compound, case, method, remark, result
non-crystalline Ga-Zn oxide of metal composition Ga:Zn = 1:1, "Zn atom (bonded to 4 O; 2.59 Å from the defect) at an O vacancy holding two H (charge +2; as one H on metal and a hydroxyl; the missing O was bonded to 2 Ga and 1 Zn; nearest metals Zn at 1.7 Å, Ga at 1.8 Å, Ga at 3.0 Å, Ga at 3.1 Å and Ga at 3.6 Å)", HSE06 on r2SCAN geometries, such values missed their lab check; a learned potential made the glass; includes a lasting rearrangement of the glass, quadrupole coupling C_Q of ⁶⁷Zn -14.8 MHz
non-crystalline Ga-Zn oxide of metal composition Ga:Zn = 1:5, "Zn atom (bonded to 4 O; 2.32 Å from the defect) at interstitial H (charge -1; as a hydroxyl; nearest metals Zn at 2.3 Å, Zn at 2.3 Å, Ga at 2.4 Å, Zn at 2.4 Å and Zn at 2.6 Å)", HSE06 on r2SCAN geometries, "such values missed their lab check; a learned potential made the glass; it may ionize in a larger cell; metals trap two of the electrons, and in HSE06 such forms are almost never as stable as charge +1", quadrupole coupling C_Q of ⁶⁷Zn 17.6 MHz
non-crystalline In-Zn oxide of metal composition In:Zn = 1:2, "Zn atom (bonded to 4 O; to 5 O without the defect; 2.94 Å from the defect) at an O vacancy (charge +2; the missing O was bonded to 2 In and 2 Zn; nearest metals In at 2.4 Å, Zn at 2.5 Å, Zn at 2.7 Å, In at 2.8 Å and Zn at 2.9 Å)", r2SCAN, such values missed their lab check; a learned potential made the glass; includes a lasting rearrangement of the glass, quadrupole coupling C_Q of ⁶⁷Zn 19.7 MHz; field-gradient asymmetry η 0.47
amorphous indium gallium zinc oxide with an atomic ratio of In:Ga:Zn = 2:1:3, "Zn atom (bonded to 4 O; 2.70 Å from the defect) at an O vacancy holding two H (charge 0; as two H on metals; the missing O was bonded to 3 In and 1 Zn; nearest metals In at 2.0 Å, In at 2.1 Å, Zn at 2.5 Å, In at 2.6 Å and Zn at 3.2 Å)", LAK on r2SCAN geometries, "such values missed their lab check; a learned potential made the glass; the sign means little, as η is near 1", quadrupole coupling C_Q of ⁶⁷Zn 21.7 MHz
amorphous Ga-Zn oxide (Ga:Zn = 2:1), "Zn atom (bonded to 4 O; 3.82 Å from the defect) at an O vacancy (charge 0; the missing O was bonded to 3 Ga; nearest metals Ga at 1.4 Å, Ga at 1.6 Å, Ga at 2.0 Å, Zn at 3.4 Å and Ga at 3.5 Å)", HSE06 on r2SCAN geometries, such values missed their lab check; a learned potential made the glass, quadrupole coupling C_Q of ⁶⁷Zn -33.7 MHz
amorphous In-Ga-Zn oxide (In:Ga:Zn = 1:3:6), "Zn atom (bonded to 4 O at 1.90 to 2.15 Å), defect-free, quenched sample 5", r2SCAN with semicore states, such values missed their lab check; a learned potential made the glass, quadrupole coupling C_Q of ⁶⁷Zn 27.1 MHz
non-crystalline Ga-Zn oxide of metal composition Ga:Zn = 1:2, "Zn atom (with a share of the trapped electrons; neighbours O at 1.96, 2.01 and 2.16 Å; nearest metal Ga at 2.61 Å; 1.9 Å from the defect) at an O vacancy holding one H (charge -1; as H on metal; the missing O was bonded to 1 Ga and 3 Zn; nearest metals Ga at 1.7 Å, Zn at 1.9 Å, Zn at 2.1 Å, Zn at 2.3 Å and Ga at 3.5 Å)", HSE06 on r2SCAN geometries, "such values missed their lab check; a learned potential made the glass; metals trap two of the electrons, and in HSE06 such forms are almost never as stable as charge +1", quadrupole coupling C_Q of ⁶⁷Zn 19.3 MHz; field-gradient asymmetry η 0.51
amorphous indium gallium zinc oxide with an atomic ratio of In:Ga:Zn = 1:1:4, "Zn atom (bonded to 5 O; to 4 O without the defect; 2.74 Å from the defect) at interstitial H (charge -1; as H on metal; nearest metals Zn at 1.8 Å, Ga at 1.8 Å, Zn at 2.2 Å, Zn at 2.5 Å and Zn at 2.7 Å)", HSE06 on r2SCAN geometries, such values missed their lab check; a learned potential made the glass; usually not the lowest form at this charge, quadrupole coupling C_Q of ⁶⁷Zn -19.8 MHz
amorphous indium gallium zinc oxide with an atomic ratio of In:Ga:Zn = 1:2:1, "Zn atom (bonded to 4 O; 3.45 Å from the defect) at an O vacancy (charge 0; the missing O was bonded to 2 Ga and 1 Zn; nearest metals Ga at 1.6 Å, Ga at 1.9 Å, Zn at 2.6 Å, Ga at 3.0 Å and Ga at 3.1 Å)", r2SCAN, such values missed their lab check; a learned potential made the glass, quadrupole coupling C_Q of ⁶⁷Zn -37.3 MHz; field-gradient asymmetry η 0.20
amorphous indium gallium zinc oxide with an atomic ratio of In:Ga:Zn = 5:1:6, "Zn atom (with a share of the trapped electrons; neighbours O at 1.98, 2.00 and 2.00 Å; nearest metal Zn at 2.58 Å; 1.64 Å from the defect) at an O vacancy (charge 0; the missing O was bonded to 4 Zn; nearest metals Zn at 1.6 Å, Zn at 1.6 Å, Zn at 1.7 Å, Zn at 2.1 Å and Ga at 3.5 Å)", LAK on r2SCAN geometries, "such values missed their lab check; a learned potential made the glass; the sign means little, as η is near 1", quadrupole coupling C_Q of ⁶⁷Zn 13.0 MHz; field-gradient asymmetry η 0.98
non-crystalline Ga-Zn oxide of metal composition Ga:Zn = 5:1, "Zn atom (bonded to 4 O; 2.42 Å from the defect) at an O vacancy holding one H (charge +1; as H on metal; the missing O was bonded to 2 Ga and 1 Zn; nearest metals Ga at 1.8 Å, Ga at 2.2 Å, Zn at 2.4 Å, Ga at 2.9 Å and Ga at 3.1 Å)", LAK on r2SCAN geometries, such values missed their lab check; a learned potential made the glass, quadrupole coupling C_Q of ⁶⁷Zn 40.5 MHz
non-crystalline In-Zn oxide of metal composition In:Zn = 1:5, "Zn atom (bonded to 4 O; 3.71 Å from the defect) at interstitial H (charge +1; as a hydroxyl; nearest metals Zn at 2.2 Å, Zn at 2.4 Å, Zn at 2.5 Å, Zn at 2.6 Å and Zn at 3.0 Å)", LAK on r2SCAN geometries, such values missed their lab check; a learned potential made the glass; includes a lasting rearrangement of the glass, quadrupole coupling C_Q of ⁶⁷Zn 8.3 MHz
non-crystalline In-Zn oxide of metal composition In:Zn = 1:1, "Zn atom (bonded to 5 O; 2.56 Å from the defect) at interstitial H (charge +1; as a hydroxyl; nearest metals Zn at 2.3 Å, Zn at 2.3 Å, Zn at 2.6 Å, In at 2.6 Å and In at 2.8 Å)", r2SCAN, such values missed their lab check; a learned potential made the glass, quadrupole coupling C_Q of ⁶⁷Zn 23.4 MHz; field-gradient asymmetry η 0.52
amorphous In-Zn oxide (In:Zn = 1:3), "Zn atom (bonded to 4 O at 1.93 to 2.14 Å), defect-free, quenched sample 7", LAK on r2SCAN geometries, such values missed their lab check; a learned potential made the glass, quadrupole coupling C_Q of ⁶⁷Zn 20.9 MHz
amorphous InGaZnO4 (cooled at 3 K/ps), "Zn atom (bonded to 4 O; 2.40 Å from the defect) at interstitial H (charge +1; as a hydroxyl; nearest metals Zn at 2.3 Å, Zn at 2.4 Å, Zn at 2.5 Å, Ga at 2.6 Å and In at 2.9 Å)", HSE06 on r2SCAN geometries, such values missed their lab check; a learned potential made the glass; includes a lasting rearrangement of the glass, quadrupole coupling C_Q of ⁶⁷Zn 17.2 MHz
amorphous In-Zn oxide (In:Zn = 5:1), "Zn atom (bonded to 5 O; to 4 O without the defect; 3.47 Å from the defect) at interstitial H (charge -1; as a hydroxyl; nearest metals In at 2.6 Å, In at 2.7 Å, In at 2.7 Å, In at 3.0 Å and In at 3.1 Å)", LAK on r2SCAN geometries, "such values missed their lab check; a learned potential made the glass; it may ionize in a larger cell; metals trap two of the electrons, and in HSE06 such forms are almost never as stable as charge +1; includes a lasting rearrangement of the glass", quadrupole coupling C_Q of ⁶⁷Zn 24.6 MHz
amorphous indium gallium zinc oxide with an atomic ratio of In:Ga:Zn = 3:2:1, "Zn atom (bonded to 5 O; 3.56 Å from the defect) at interstitial H (charge +1; as a hydroxyl; nearest metals Ga at 2.5 Å, In at 2.6 Å, In at 2.8 Å, In at 3.1 Å and In at 3.3 Å)", LAK on r2SCAN geometries, such values missed their lab check; a learned potential made the glass, quadrupole coupling C_Q of ⁶⁷Zn -6.9 MHz
non-crystalline In-Zn oxide of metal composition In:Zn = 2:1, "Zn atom (bonded to 4 O; 3.98 Å from the defect) at interstitial H (charge +1; as a hydroxyl; nearest metals In at 2.6 Å, In at 2.7 Å, In at 3.0 Å, In at 3.1 Å and In at 3.1 Å)", HSE06 on r2SCAN geometries, such values missed their lab check; a learned potential made the glass; includes a lasting rearrangement of the glass, quadrupole coupling C_Q of ⁶⁷Zn 16.4 MHz
amorphous indium gallium zinc oxide with an atomic ratio of In:Ga:Zn = 1:4:1, "Zn atom (bonded to 4 O; to 5 O without the defect; 2.89 Å from the defect) at interstitial H (charge -1; as a hydroxyl; nearest metals Ga at 2.5 Å, Ga at 2.5 Å, Ga at 2.7 Å, Ga at 2.9 Å and Zn at 2.9 Å)", HSE06 on r2SCAN geometries, "such values missed their lab check; a learned potential made the glass; metals trap two of the electrons, and in HSE06 such forms are almost never as stable as charge +1; includes a lasting rearrangement of the glass", quadrupole coupling C_Q of ⁶⁷Zn -17.3 MHz